When a neutral Pd vacancy (site 3 of 3) in Mg6Pd5Sn (C2/m) (24-atom cell) is calculated with r2SCAN, the average outward relaxation of the first-neighbor shell around the defect is 0.005 Å and the largest displacement of a host atom is 0.088 Å.
When Y2ZnGe (C2/m) is calculated with PET-OMat-S (machine-learned potential), the bulk modulus B0 is 66 GPa.
We ran r2SCAN on the (100) surface of HfCoGe2 (P4/nmm) (11.3 Å thick) and found that its average nearest-neighbor distance ⟨dNN⟩ is 2.475 Å, its slab thickness between the outermost nuclei is 9.948 Å and its separation of the closest pair of atoms is 2.239 Å.
We ran SevenNet-l3i5 (machine-learned potential) on Mg3CdCu6Ga2 (P3m1) and found that its formation energy per atom is -0.19 eV atom⁻¹.
When a neutral sulfur-on-selenium antisite defect in Y2SSeH2 (P-3m1) (54 atoms per supercell, pure elements as reference) is calculated with HSE06, the E_form is -0.28 eV.
We ran vdW-DF2 on tellurium at the selenium position in ordered ScSe0.8S0.2 (I4/m) (1 in every 12 substituted) (remark: doubtful: it includes the strain energy of another functional's geometry) and found that its ΔE_sub is 1.25 eV.
We ran HSEsol on the (11-20) surface of MnRh3Ga2 (P-3m1) (6.3 Å thick) and found that its density of states within about 0.2 eV of the Fermi energy is 0.203 states/eV per atom, its electron spin polarization in an energy window around EF is 6.25 % and its maximum spin magnetic moment on a single atom is 4.387 μB.
We ran r2SCAN on the (001) surface of CuTeSe (P2_13) (9.4 Å thick) and found that its density of states within about 0.2 eV of the Fermi energy is 0.682 states/eV per atom.
We ran r2SCAN+D3(BJ)-ATM on a neutral Mg vacancy (10-fold site) in Mg2RhIn3 (Pmma) (24-atom cell, from the pure elements) (remark: doubtful: it includes the strain energy of another functional's geometry) and found that its E_form is 1.32 eV.
When a substitutional copper atom in hexagonal diamond Si (P6_3/mmc) (1 in every 72 substituted) is calculated with PBEsol, the computed E_gap (HOMO-LUMO) is 0.000 eV.
When MnS5F (P1) is calculated with rVV10, the avg. interlayer spacing is 7.323 Å.
When tin at the aluminum position in GaAl2C (P6_3/mmc) (1 in every 36 substituted) is calculated with HISS, the density of states within about 0.4 eV of the Fermi energy is 0.124 states/eV per atom.
When Sc5Ru4Rh (P4/mmm) is calculated with PBEsol, the density of states within about 0.2 eV of the Fermi energy is 0.788 states/eV per atom, the Voigt–Reuss–Hill shear modulus is 60.24 GPa, the aggregate Young's modulus Y (VRH) is 160.1 GPa, the second-order elastic constant C11 is 263.9 GPa, the second-order elastic constant C12 is 105.6 GPa and the second-order elastic constant C13 is 98.78 GPa.
When the neutral tin vacancy in Ca5Au2Sn (Fmmm) (32-atom simulation cell) is calculated with r2SCAN, the average outward relaxation of the first-neighbor shell around the defect is 0.058 Å and the largest displacement of a host atom is 0.163 Å.
We ran PBEsol on La4AsPSe2 (C2) and found that its V/N is 27.5 Å³ per atom.
When AlSbO4 (Pnc2) is calculated with r2SCAN, the V/N is 10.1 Å³ per atom.